Computed values

Ba2PdGa2 (C2/m) | r2SCAN meta-GGA | ⟨q_Bader⟩(Ba) 1.12 e | ⟨q_Bader⟩(Pd) -1.08 e | ⟨q_Bader⟩(Ga) -0.58 e
Ag1 Mn3 Pt12 (P4/mmm, no. 123) | r2SCAN meta-GGA | avg. Bader vol. (Mn) 9.5 Å3 | avg. Bader vol. (Pt) 16.7 Å3 | avg. Bader vol. (Ag) 13.4 Å3
Ba1 F8 Pm2 (C2/m, no. 12) | r2SCAN meta-GGA | mean atomic volume 15.0 Å3/atom
Ge3 Ni4 Pt1 Y2 (P-4m2, no. 115) | r2SCAN meta-GGA | resistivity × MFP, worst axis 21.4 ×10⁻¹⁶ Ω m²
VW6Mo (P4/mmm) | r2SCAN meta-GGA | N(EF) 0.37 per eV per atom
Ge3 Ni1 Sc3 (C2/m, no. 12) | r2SCAN meta-GGA | per-atom electron population of the occupied Sc(3d) states 1.9 | centre of gravity of the occupied Sc 3d states with respect to the Fermi energy -1.92 eV | per-atom electron population of the occupied Ni(3d) states 8.9 | centre of gravity of the occupied Ni 3d states with respect to the Fermi energy -2.17 eV | per-atom electron population of the occupied Ge(4s) states 1.4 | centre of gravity of the occupied Ge 4s states with respect to the Fermi energy -9.07 eV
WCrAsO (P4/nmm) | r2SCAN meta-GGA | logarithmic volume derivative of the magnetic moment 0.55 | modulus of hydrostatic compression 106 GPa
La1 O8 Sb2 Y1 (I-4, no. 82) | r2SCAN meta-GGA | ΔHf -2.54 eV per atom
Al1 Fe2 In1 Rh4 (P4/mmm, no. 123) | r2SCAN meta-GGA | rhodium electric field gradient (Vzz) 1.30 ×10²¹ V/m² | ηQ(Rh) 0.55 | indium electric field gradient (Vzz) -0.21 ×10²¹ V/m² | ηQ(In) 0.00 | In quadrupolar coupling magnitude 3.98 MHz | highest NQR transition frequency for In 0.663 MHz
Ga4 Mn1 Se8 Zn1 (C2, no. 5) | r2SCAN+rVV10 | ΔHf -0.77 eV per atom
Hg1 K4 P2 (R-3m, no. 166) | r2SCAN+rVV10 | per-atom electron population of the occupied K(3p) states 6.0 | K 3p-band center vs. VBM (occupied states) -14.42 eV | per-atom electron population of the occupied Hg(5d) states 9.9 | Hg 5d-band center vs. VBM (occupied states) -7.08 eV | per-atom electron population of the occupied P(3p) states 4.6 | P 3p-band center vs. VBM (occupied states) -0.88 eV
V5Se2S6 (C2/m) | r2SCAN meta-GGA | elastic constant C46 5.7 GPa
Na10Be4Si4O17 (P-43m) | r2SCAN meta-GGA | compression modulus 76 GPa
Ag8 Cr1 (I4/mmm, no. 139) | r2SCAN meta-GGA | ε2 at 0.5 eV excluding the intraband (Drude) term 120 | ε2 at 0.75 eV excluding the intraband (Drude) term 74 | ε2 at 1 eV excluding the intraband (Drude) term 31 | ε2 at 1.25 eV excluding the intraband (Drude) term 16 | ε2 at 1.5 eV excluding the intraband (Drude) term 11 | ε2 at 2 eV excluding the intraband (Drude) term 6.5
Al2 Ce1 Ga2 (I4/mmm, no. 139) | r2SCAN meta-GGA | total magnetic moment per atom 0.24 μB per atom
Co10 La1 Y1 (Pmmm, no. 47) | r2SCAN meta-GGA | net magnetization 1.06 T | spin polarization at the Fermi level -62 %